(110)-oriented MnFeAs surface [F-43m], 3.8 Å thick layer by PBEsol (remark: doubtful) => nearest-neighbor distance averaged over all atoms 2.212 Å, slab thickness between the outermost nuclei 2.123 Å, closest atom–atom distance 2.158 Å